Computed values

r2SCAN gives the B_C defect in cubic V3Al2C in P4_132, no. 213 (1-in-4 replacement) a lattice parameter along the a axis of 6.664 Å, an average distance from the impurity site to the 6 nearest atoms of 2.141 Å and a volume change per atom of 1.109 %.

TPSS predicts that the N_O defect in cubic Mg2HfO4 in Fd-3m, no. 227 (doped with 12.5% nitrogen) has a total magnetization of the cell of 1 Bohr magnetons and a highest spin moment of any atom of 0.604 Bohr magnetons.

vdW-DF-cx gives orthorhombic CaLa2Zn in Immm, no. 71 a near-Fermi-level density of states (DOS, window half-width ≈ 0.2 eV) of 1.047 states/eV per atom and a Fermi velocity averaged over the Fermi surface of 3.011 10⁵ m/s.

PBEsol+DMFT predicts that RhCoNi4Al6 in Pmm2 has a maximum long-time d-shell magnetic moment in the paramagnetic phase of 0.333 Bohr magnetons and a max. instantaneous d moment of 1.339 Bohr magnetons.

HISS predicts that a (11-20)-oriented hexagonal CdSnS2 surface in P6_3mc, no. 186 (film 9.9 angstroms in thickness) has an IP of 5.92 eV.

PBEsol gives a (010)-oriented monoclinic Pb3S2Se surface in P2_1/m, no. 11 (film 8.4 angstroms in thickness) a surface energy of 0.35 J/m2.

PBEsol+SOC gives a (0001) film of RuIr2Co2 (about 10 Å thick (on the ordered crystal's own axes), with Rh for the outermost Ir) a vacuum work function of 5.23 eV.

LDA gives cubic WCrMn4 in F-43m, no. 216 a near-Fermi-level density of states (DOS, window half-width ≈ 0.4 eV) of 1.369 states/eV per atom.

HSE06 gives a (100)-oriented monoclinic ScAu8Ag2 surface in C2/m, no. 12 (film 7.1 angstroms in thickness) (remark: doubtful) a near-Fermi-level density of states (DOS, window half-width ≈ 0.2 eV) of 0.295 states/eV per atom.

r2SCAN gives ScSbSe in P4/nmm a volume per atom of 23.1 A^3/atom.

PBEsol gives the Sb_Se defect in tetragonal MgAl2Se4 in I-42m, no. 121 (1-in-20 replacement) a substitutional energy of 2.41 eV.

DD-RSH-CAM predicts that rhombohedral Na2SrSnI6 in R3, no. 146 has a calculated maximum bandgap in the neighbourhood of the Fermi energy of 4.613 eV and a calculated highest occupied to lowest unoccupied eigenvalue gap of 4.613 eV.

r2SCAN+D3(BJ) predicts that monoclinic In2Sb2SeS in Pm, no. 6 has a volume per atom of 31.9 A^3/atom.

HSE06+D3 gives tetragonal Sb2H8IBr in P4mm, no. 99 a volume per atom of 16.7 A^3/atom.

LDA predicts that the (11-20) surface of SrAl in R-3m (11.2 Å film) has a near-Fermi-level density of states (DOS, window half-width ≈ 0.2 eV) of 0.930 states/eV per atom.

HSE06 predicts that a two-dimensional (2D) nanosheet of monoclinic MnGeS4 in C2/m, no. 12 (2 monolayers) has an IP of 6.62 eV.

LDA predicts that the V_In (q = 0) defect (11-fold site) in tetragonal MgNiIn5 in P4/mmm, no. 123 (28-site supercell, all Δμ = 0 relative to the elemental phases) (remark: doubtful: it includes the strain energy of another functional's geometry) has a ΔEf of 0.61 eV.

PBEsol gives orthorhombic Ca3Zn4 in Immm, no. 71 a volume per atom of 23.4 A^3/atom.

PBEsol gives WPd2Ag in P4/mmm a volume per atom of 15.2 A^3/atom.

PBEsol gives triclinic Au2Cu3AgIn8 in P1, no. 1 an E_form of -0.08 eV/atom.

AM05 gives a film, in (001) orientation, of ScVSb (roughly 13 angstroms thick, using the ordered phase's crystallographic axes) a vacuum work function of 3.35 eV.

PBEsol gives triclinic Ag6Ga4Al2Se5S7 in P1, no. 1 a hole eff. mass (directional harmonic avg.) of 0.355 m_0 and an excess enthalpy over a mechanical mixture of I-4 Ag3Ga2AlSe6 and I-4 Ag3Ga2AlS6 of 6.711 meV per atom.

BLYP gives a neutral In-on-Ir antisite in Mg3Ir2RhIn3 in P-62m (27-atom cell) a near-Fermi-level density of states (DOS, window half-width ≈ 0.4 eV) of 0.459 states/eV per atom.

r2SCAN gives monoclinic CdHgZn8S2Te8 in Cm, no. 8 an effective mass of electrons of 0.11 m_0.